{"formula": "gallium selenide", "sg": "P63/mmc", "xc": "PBE", "unit-cell edge length a [Å]": 3.836, "c lattice constant [Å]": 6.767, "theoretical density [g cm⁻³]": 5.726, "mean nearest-neighbour distance [Å]": 2.787, "minimum first-shell coordination distance d_min of Ga [Å]": 2.787, "longest Ga bond length in the first coordination shell [Å]": 2.787, "lab value": "GaSe (phase not stated): density = 5.03 g/cm³ (298 K)"}
{"formula": "Co2InCrO5", "sg": "P63/mmc", "xc": "PBE+U", "unit-cell edge length a [Å]": 3.406, "c lattice constant [Å]": 22.54}